First-principles data

At the r2SCAN+rVV10 level, the band of the antisymmetric C-H stretch of CH3 bonded to Ga (2 modes per cell) at the reacting site before the step AlMe2* → AlMe* + Me* (earlier: AlMe3 monomer dissociates at its bond to Me) on bare a-InGaZnO4 (amorphous InGaZnO4) surface (slab model with a cell area of 1.2 nm²) (remark: one small patch, and a learned potential made the glass) shows a mean length of the stretching bonds of 1.092 Å and a Cartesian force constant between the bond's two atoms (along the bond) of 30.7 eV/Å².
According to DFT (PBEsol), the band of the symmetric N-C stretch of CH3 bonded to N (mixed with the rock of CH3 bonded to N; one mode per cell) at the reacting site after the step SiMe3(NMe2) → SiMe3* + NMe2* on bare (10-10) facet of GaN (slab model with a cell area of 1.0 nm²) (remark: not checked against measurements; the product may have lower forms) has an infrared intensity (per cell, field normal to the surface) of 9.3 km/mol.
At the ωB97M-V/C-PCM//B3LYP-D4 level, H2O2/HCl oxidation of the Ge-Ge bond in Ge(OH)3-GeH3, a cluster model of germanium, in water (3 additional explicit water molecules, 1 M preassociated etchant, stepwise oxidation) (remark: this method missed its lab check; a lower path may exist; ωB97M-V's barriers for Ge and SiGe are far above those from measured etch rates) shows a Gibbs energy barrier at 25 °C (largest rise from the reactants or any minimum reached first) of 102.5 kJ/mol and a log10 of the Eyring rate per bond in s⁻¹ (25 °C, 1 mol/L of preassociated etchant) of -5.2.
At the DFT (PBEsol) level, Au migration along the fcc Rh Σ11 (113)[1-10] symmetric tilt GB (remark: the same calculation in r2SCAN missed its lab check) shows a segregation energy from its most stable site in bulk Rh (negative if bound) of -0.32 eV.
At the hybrid DFT (HSE06) level, P on F's site in CaF2 (Fm-3m) shows a displacement of the P atom from the lattice site (charge +1) of 2.47 Å.
At the r2SCAN on HSE06 geometries level, the Al_Zr-N_O associate in hafnium zirconate (HfZrO4) (Pc) (polar orthorhombic polymorph, (001) planes occupied alternately by hafnium and zirconium, net charge +1, electron spin 1/2, at the oxygen position averaging 2.11 Å from 1 Hf and 2 Zr, symmetry close to C1) shows a net spin on all the Al atoms of -0.01 electrons, a net spin on all the Hf atoms of 0.00 electrons, a net spin on all the N atoms of 0.80 electrons, a net spin on all the O atoms of 0.19 electrons and a net spin on all the Zr atoms of 0.01 electrons.
According to optB88-vdW//rev-vdW-DF2, H2 adsorbed on the silicon-terminated (112) face of tetragonal WSi2 already covered with 8.0 chlorine atoms per square nanometer (periodic surface cell of 1.24 square nanometres) (remark: the same calculation in rev-vdW-DF2 missed its lab check on clean surfaces; the surface itself rearranges; the layer has a lower arrangement that the search missed; may include a further rebuilding of the surface) has an adsorption energy (negative if bound) of -0.03 eV and a change in adsorption energy from the clean surface (positive if weaker) of 0.05 eV.
At the detailed balance with unit sticking on r2SCAN+rVV10//rev-vdW-DF2 level, AlCl2I adsorbed on Al-terminated NiAl(100) (remark: the same calculation in rev-vdW-DF2 missed its lab check on binding energies; some starts fell apart, so it may be short-lived) shows a log10 of the desorption rate constant in s⁻¹ (200 °C) of -14.8, a log10 of the desorption rate constant in s⁻¹ (300 °C) of -9.3 and a log10 of the desorption rate constant in s⁻¹ (400 °C) of -5.5.
According to HSE06 on r2SCAN+rVV10 geometries, layered hexagonal phase of AlN containing magnesium at 16.7% and titanium at 16.7% of the cation sites, constrained to stay flat (εxx = εyy = +3% referred to the wurtzite phase's (0001) plane, one SQS realization, Al32Mg8Ti8N48) (remark: not checked against measurements) has an energy relative to the wurtzite film of 71.0 meV per formula unit.
At the DFT (r2SCAN) level, the Al_Ga-Hf_Ga associate in beta-gallium sesquioxide (C2/m) (q = +1, 6-fold coordinated Ga site, host Ga–O bond lengths 1.94–2.07 Å) (remark: such values missed their lab check, which had only other elements) shows an initial-state Ga 2p binding-energy shift from the perfect crystal (one atom 2.8 Å from the defect's centre) of 0.44 eV, an initial-state Ga 2p binding-energy shift from the perfect crystal (one atom 3.0 Å from the defect's centre) of 0.48 eV, an initial-state Ga 2p binding-energy shift from the perfect crystal (one atom 4.1 Å from the defect's centre) of 0.28 eV, an initial-state Ga 2p binding-energy shift from the perfect crystal (one atom 4.3 Å from the defect's centre) of 0.45 eV, an initial-state Ga 2p binding-energy shift from the perfect crystal (one atom 4.5 Å from the defect's centre) of 0.25 eV and an initial-state Ga 2p binding-energy shift from the perfect crystal (one atom 4.7 Å from the defect's centre) of 0.47 eV.
According to r2SCAN molecular dynamics, one impact of a neutral 50 eV Ar atom on uncovered MgO(100) substrate (incident along the normal, on a line that passes 0.62 Å from O at the top and 1.48 Å from Mg at the top, slab at 0 K) (remark: not checked against measurements; one trajectory, not a mean) has a number of the slab's bonds left broken (between the atoms that remain, after relaxing) of 8 and a number of new bonds in the slab (between the atoms that remain, after relaxing) of 7.
At the hybrid DFT (HSE06) level, Be on Ga's site next to a vacancy of As in zinc-blende GaAs (F-43m) (charge +1, spin 1/2, about Cs symmetry, nucleus: As with 4 Ga at 2.45 to 2.47 Å, 2.45 Å from the atom with the most spin) (remark: this charge is never the stable one; the isotropic part lacks core polarization; in a test radical the isotropic part was over 25% off the all-electron value) shows a principal ⁷⁵As hyperfine value (smallest in size) of 27.3 MHz, a principal ⁷⁵As hyperfine value (middle in size) of 31.1 MHz and a principal ⁷⁵As hyperfine value (largest in size) of 75.8 MHz.
According to hybrid DFT (HSE06), C on Si's site with added F near the interface of SiO2 on the polar faces of 4H-SiC (0.8 Å into the 4H-SiC from interface 1, the Si face, (0001), of 4H-SiC against SiO2) (remark: one site in one model) has a net spin moment (charge state +1) of 0.00 μB.
According to r2SCAN ΔSCF, a metal with a share of the trapped electrons at an O vacancy holding one H (charge -1; with two electrons trapped on metals) in amorphous indium gallium zinc oxide with an atomic ratio of In:Ga:Zn = 1:1:4 (remark: not checked against measurements; a learned potential made the glass; without the cell's charged background, about 0.2 eV higher per unit of positive charge; most sites may ionize in a larger cell; some sites include a lasting rearrangement of the glass; most sites are probably less stable than at charge +1) has a core-level Zn 2p binding-energy shift (relative to its element's mean in the defect-free film, lowest of 14 sites where that is Zn) of -0.28 eV, a core-level Zn 2p binding-energy shift (relative to its element's mean in the defect-free film, highest of 14 sites where that is Zn) of 0.37 eV and a core-level Zn 2p binding-energy shift (relative to its element's mean in the defect-free film, mean over the 9 sites where it's bonded to 3 O) of -0.01 eV.
At the r2SCAN molecular dynamics level, one impact of a neutral 25 eV Ar atom on Si(100)-(2×1), with one H on each dimer atom, after adding 5.1 HF per nm² (0° incidence, line of flight 1.55 Å from F located 0.4 Å above the top and 1.44 Å from Si located 0.5 Å under the top, surface temperature 0 K) (remark: one trajectory, not a mean) shows a greatest recoil energy of any of the slab's F atoms of 2.97 eV.
According to HISS, Zn substituting for Si near the a-SiO2/a-InGaZnO4 interface (d = 5.7 Å from interface 2 into a-SiO2, local coordination 4 × O) (remark: one site in one model; shallow levels aren't counted; includes a wider rearrangement of the stack) has a stable charge with the Fermi level at the VBM of amorphous InGaZnO4 of 0.00 e and a stable charge with the Fermi level at the CBM of amorphous InGaZnO4 of -2 e.